rev-vdW-DF2//r2SCAN+rVV10 run on θ-phase TaN(0001) with one monolayer of NH occupying the lattice sites of the next N layer, reaction N-Ta(NtBu)(NEt2)2* + H → N-Ta(NtBu)(NEt2)* + HNEt2 (ligand's removal by a hydrogen atom; following N-H* + Ta(NtBu)(NEt2)3 → N-Ta(NtBu)(NEt2)2* + HNEt2; the grafted Ta is bonded to one N of the surface), slab model with a 0.89 nm² lateral cell (remark: not checked against measurements; its electronic state is in doubt) finished: reactant adsorption energy (negative if bound) = -1.21 eV, reaction energy ΔE, separated reactants → separated products = -2.34 eV, reaction energy for the lowest-energy site found, between separated reactants and separated products = -2.37 eV, energy of the adsorbed products relative to the separated reactants, before desorption = -3.11 eV, product desorption energy = 0.77 eV
rev-vdW-DF2//r2SCAN+rVV10 run on amorphous SiO2 with 1.4 free OH per nm², ligand transfer O* + SiF4 → O-SiF3* + F*, which hands F to a top Si atom (originally bonded to 4 O), 1.45 nm² cell (remark: not checked against measurements; one patch of a glass that a learned potential made; the site is in a strained three-membered ring; the surface is metastable, as it has a lower form) finished: reactant adsorption energy before reaction (negative means binding) = -0.33 eV, reaction energy with the separated reactants as the zero of energy = -1.58 eV
RPBE//r2SCAN+rVV10 run on hydroxylated alpha-Al2O3 (0001) surface with 15.3 bridging OH groups per square nanometre, reaction (O)2AlEt* + H2O → (O)2Al(OH)* + C2H6 (co-reactant's ligand exchange; following O-H* + AlEt3 → O-AlEt2* + C2H6 and then O-H* + O-AlEt2* → (O)2AlEt* + C2H6; the grafted Al is bonded to two O and one OH of the surface), slab model with a 1.37 nm² lateral cell (remark: not checked against measurements) finished: reactant adsorption energy (negative if bound) = -0.26 eV, reaction energy ΔE, separated reactants → separated products = -1.63 eV, energy of the adsorbed products relative to the separated reactants, before desorption = -1.48 eV, product desorption energy = -0.15 eV
r2SCAN+rVV10 run on amorphous Si2N2O with 1.7 NH2, 3.4 OH and 3.4 NH per nm², etch step (*N)(*O)2Si(NH2) + HF(g) → (*N)(*O)2SiF + NH3(g) (HF replacing NH2), at the Si that starts bonded to O at 1.63, O at 1.64, N at 1.71 and N at 1.72 Å, whose 1.71 Å bond breaks, 1.18 nm² cell (remark: not checked against measurements; one patch of a glass that a learned potential made; one site of one small amorphous model; the surface is metastable, as it has a lower form) finished: E_ads of the reactant (negative if bound) = -0.99 eV